- intermetallic AlCoAg₁₄ (Cmmm): HSE12s computed energy band gap 0.00 eV